Calculated properties

Task: estimate the r2SCAN result for Pt5In3 (No. 65).
Answer: density of states at the Fermi level with spin-orbit coupling 0.33 per eV per atom

Q: What does r2SCAN give for Sc3Ir4Ga (No. 166)?
A: The density of states at the Fermi level with spin-orbit coupling is 0.02 per eV per atom.

Q: What does r²SCAN+rVV10 give for Cs3PaPu2S6 (C2/m)?
A: The density of states at the Fermi level with spin-orbit coupling is 0.68 per eV per atom.

Q: What does r2SCAN give for Zr2Co3Pt3 (No. 47)?
A: The density of states at the Fermi level with spin-orbit coupling is 0.30 per eV per atom and the cohesion energy calculated with SO coupling is 5.69 eV atom⁻¹.